Simulation summary

wurtzite AlN, substitutional chlorine impurity at the nitrogen site (ClN), charge -1, spin 1/2, about Cs symmetry, nucleus: Al with 4 N at 1.83 to 1.90 Å, 5.22 Å from the atom with the most spin, mean of 4 alike / DD-PBE0 on HSE06 geometries (remark: the isotropic part lacks core polarization) / isotropic ²⁷Al hyperfine coupling a: 18.5 MHz / axial ²⁷Al hyperfine coupling b (A∥ = a + 2b): 0.92 MHz
α-Al2O3, interstitial nitrogen (N(i)), charge 0, spin 1/2, about C1 symmetry, nucleus: Al with 5 O at 1.83 to 2.08 Å and 1 N at 1.92 Å, 1.92 Å from the atom with the most spin / DD-PBE0 on HSE06 geometries (remark: the isotropic part lacks core polarization) / isotropic ²⁷Al hyperfine coupling a: -18.2 MHz / axial ²⁷Al hyperfine coupling b (A∥ = a + 2b): 0.65 MHz